First-principles data

- amorphous Sn44In21Ga18Al17 oxide: r²SCAN (remark: a learned potential made the glass) ε(0) 12.826
- amorphous Ta0.77Ga0.14Si0.09O2.315: r²SCAN (remark: a learned potential made the glass) ε(0) 14.645
- amorphous In0.91W0.09O1.635: r²SCAN (remark: a learned potential made the glass) ε(0) 17.464
- amorphous Nb2O5/Bi2O3-doped TeO2 (12.1 mol% Nb2O5 and 3.5 mol% Bi2O3): r²SCAN (remark: a learned potential made the glass) ε(0) 26.639
- amorphous B2O3-SiO2 (47.1 mol% B2O3, balance SiO2): r²SCAN (remark: a learned potential made the glass) ε(0) 3.779
- amorphous Al74La19Si7 oxide: r²SCAN (remark: a learned potential made the glass) ε(0) 12.090
- amorphous Si55B45 oxide: r²SCAN (remark: a learned potential made the glass) ε(0) 3.781
- SiO₂-ZrO₂-La₂O₃ glass (molar ratio 85.1:12.3:2.6): r²SCAN (remark: a learned potential made the glass) ε(0) 6.108
- amorphous La46Hf37Zr17 oxide: r²SCAN (remark: a learned potential made the glass) ε(0) 22.512
- amorphous HfO2-SiO2-Y2O3 (23.5 mol% SiO2 and 7 mol% Y2O3, balance HfO2): r²SCAN (remark: a learned potential made the glass) ε(0) 14.661
- amorphous Nb67Ta14Ga10Ti9 oxide: r²SCAN (remark: a learned potential made the glass) ε(0) 18.667
- amorphous La2O3-HfO2-ZrO2 (25.4 mol% HfO2 and 25.4 mol% ZrO2, balance La2O3): r²SCAN (remark: a learned potential made the glass) ε(0) 25.016
- amorphous In2O3-SnO2-MgO (29.9 mol% SnO2 and 20.9 mol% MgO, balance In2O3): r²SCAN (remark: a learned potential made the glass) ε(0) 15.920
- amorphous Sb25Te40Se35: r²SCAN (remark: a learned potential made the glass) ε(0) 31.294
- amorphous Ge10Se54Si19Te17: r²SCAN (remark: a learned potential made the glass) ε(0) 8.292
- amorphous Si0.57Al0.43OxNy (N/(N+O) = 0.1): r²SCAN (remark: a learned potential made the glass) ε(0) 6.067